{"formula": "AuF7Ru", "sg": "P212121, no. 19", "xc": "r²SCAN+rVV10", "calculated density [g/cm^3]": 5.57, "signed distance to the hull of all other phases (positive above) [meV/atom]": 8, "cohesive energy [eV per atom]": 3.50}
{"formula": "OSeZr", "sg": "R-3m, no. 166", "xc": "r²SCAN+rVV10", "calculated density [g/cm^3]": 5.73, "signed distance to the hull of all other phases (positive above) [meV/atom]": 55, "cohesive energy [eV per atom]": 6.47}
{"formula": "Ni3MnFeGaO8", "sg": "R3m", "xc": "r²SCAN+U", "calculated density [g/cm^3]": 5.68, "signed distance to the hull of all other phases (positive above) [meV/atom]": 7}
{"formula": "Cu2ZnO2", "sg": "P41212", "xc": "r2SCAN", "calculated density [g/cm^3]": 6.20, "signed distance to the hull of all other phases (positive above) [meV/atom]": 59, "cohesive energy [eV per atom]": 3.89}
{"formula": "FeLiO4Si", "sg": "C2221, no. 20", "xc": "r2SCAN", "calculated density [g/cm^3]": 3.00, "signed distance to the hull of all other phases (positive above) [meV/atom]": 59, "cohesive energy [eV per atom]": 5.55}
{"formula": "N4Y5", "sg": "R-3m, no. 166", "xc": "r2SCAN", "calculated density [g/cm^3]": 5.51, "signed distance to the hull of all other phases (positive above) [meV/atom]": 16, "cohesive energy [eV per atom]": 6.14, "DOS(EF) [per eV per atom]": 0.24}
{"formula": "Au2SiTe5W", "sg": "P-1, no. 2", "xc": "r²SCAN+rVV10", "calculated density [g/cm^3]": 8.14, "signed distance to the hull of all other phases (positive above) [meV/atom]": 99, "cohesive energy [eV per atom]": 3.73, "DOS(EF) [per eV per atom]": 0.35}
{"formula": "Ge3MoN3", "sg": "P63/mmc, no. 194", "xc": "r2SCAN", "calculated density [g/cm^3]": 6.29, "signed distance to the hull of all other phases (positive above) [meV/atom]": 507, "cohesive energy [eV per atom]": 4.27, "DOS(EF) [per eV per atom]": 0.27}